Within DFT-PBE, the indium aluminum oxide InAlO3 [R32, No. 155] is found to have an elastic stiffness constant C33 of 283.3 GPa, an elastic stiffness constant C44 of 74.67 GPa, a ν (Hill average) of 0.305, a longitudinal wave velocity of the polycrystalline aggregate of 7.176 km s⁻¹, a transverse acoustic velocity vT in polycrystalline form of 3.803 km s⁻¹ and a θD from the mean sound velocity of 570.8 K. the scandium copper telluride ScCuTe2 [P3m1, No. 156] was studied in DFT-PBE, where its elastic stiffness constant C33 equals 83.73 GPa, its elastic stiffness constant C44 equals 22.23 GPa, its ν (Hill average) equals 0.315, its longitudinal wave velocity of the polycrystalline aggregate equals 3.871 km s⁻¹, its transverse acoustic velocity vT in polycrystalline form equals 2.012 km s⁻¹ and its θD from the mean sound velocity equals 225.2 K. the aluminum indium nitride Al3In2N5 [R-3m, No. 166] was studied in DFT-PBE, where its elastic stiffness constant C33 equals 479.9 GPa, its elastic stiffness constant C44 equals 119.8 GPa, its ν (Hill average) equals 0.236, its longitudinal wave velocity of the polycrystalline aggregate equals 7.905 km s⁻¹, its transverse acoustic velocity vT in polycrystalline form equals 4.646 km s⁻¹ and its θD from the mean sound velocity equals 705.7 K. Within DFT-PBEsol, K2NiF4-type Rb2MgF4 [I4/mmm] is found to have an elastic stiffness constant C33 of 76.82 GPa, an elastic stiffness constant C44 of 14.37 GPa, a ν (Hill average) of 0.286, a longitudinal wave velocity of the polycrystalline aggregate of 4.353 km s⁻¹, a transverse acoustic velocity vT in polycrystalline form of 2.384 km s⁻¹ and a θD from the mean sound velocity of 313.6 K.